wolframite-type MgWO4 (space group P2/c), Co substituting for Mg, 1 in 8 | vdW-DF2 (remark: doubtful: it includes the strain energy of another functional's geometry) | energy of substitution: 4.72 eV
tetragonal Pd₆ZnBi (space group P4/mmm, no. 123), Sb incorporated on the Bi sublattice, on 1 of 4 sublattice sites | DFT (PBEsol) | energy of substitution: -0.60 eV
orthorhombic Ag₃PSe₄ (space group Pmn2₁, no. 31), Bi incorporated on the Ag sublattice (site 2 of 2), on 1 of 12 sublattice sites | DFT-LDA (remark: doubtful: it includes the strain energy of another functional's geometry) | energy of substitution: 0.57 eV
monoclinic In₂S₂Se (space group C2/c, no. 15), Hg incorporated on the In sublattice, on 1 of 12 sublattice sites | DFT (PBEsol) | energy of substitution: 2.06 eV
monoclinic CsTaP₂O₈ (space group C2/m, no. 12), F incorporated on the O sublattice (site 2 of 3), on 1 of 24 sublattice sites | DFT (r2SCAN) | energy of substitution: 0.92 eV
cubic Nb₆RhAu (space group Pm-3, no. 200), vanadium incorporated on the Nb sublattice, on 1 of 24 sublattice sites | r²SCAN+SOC (remark: doubtful: it includes the strain energy of another functional's geometry) | energy of substitution: 0.23 eV
Cu3Au-type VIr₃, Na incorporated on the vanadium sublattice, on 1 of 8 sublattice sites | hybrid DFT (HSE06) | energy of substitution: 3.74 eV
orthorhombic YAlGeO₅ (space group Pbam, no. 55), Sn incorporated on the Al sublattice, on 1 of 4 sublattice sites | hybrid DFT (HSE06) (remark: doubtful: it includes the strain energy of another functional's geometry) | energy of substitution: 7.68 eV
tetragonal Ti₃Pd₅ (space group P4/mmm, no. 123), Nb incorporated on the Pd sublattice (next to 9 Pd and 5 Ti), on 1 of 20 sublattice sites | OFR2 (remark: doubtful: it includes the strain energy of another functional's geometry) | energy of substitution: 2.04 eV
Zr5Co2Ga (space group I4/mcm), Al substituting for Ga, 1 in 4 | MS-PBEl | energy of substitution: 0.59 eV
rhombohedral Ba₂RhCu₂ (space group R-3m, no. 166), Fe incorporated on the Cu sublattice, on 1 of 14 sublattice sites | MACE-MPA-0 (machine-learned potential) | energy of substitution: 0.34 eV
orthorhombic Mg₂CuGa₈ (space group Cmmm, no. 65), Zn incorporated on the Ga sublattice (site 2 of 3), on 1 of 24 sublattice sites | hybrid DFT (HSE06) | energy of substitution: 0.00 eV
A15 V₃Ge (space group Pm-3n, no. 223), Sn incorporated on the vanadium sublattice, on 1 of 24 sublattice sites | rev-vdW-DF2 (remark: doubtful: it includes the strain energy of another functional's geometry) | energy of substitution: 1.62 eV
triclinic V₂O₅ (space group P-1, no. 2), As incorporated on the vanadium sublattice (5-fold site), on 1 of 8 sublattice sites | hybrid DFT (HSE06) (remark: doubtful: it includes the strain energy of another functional's geometry) | energy of substitution: 5.28 eV
velikite (Cu₂HgSnS₄), Ag incorporated on the Hg sublattice, on 1 of 4 sublattice sites | DFT (PBEsol) | energy of substitution: 0.17 eV
tetragonal Ni₄AuAl₃ (space group P4/mmm, no. 123), Zn incorporated on the Al sublattice (site 1 of 3), on 1 of 12 sublattice sites | r²SCAN+SOC | energy of substitution: 0.88 eV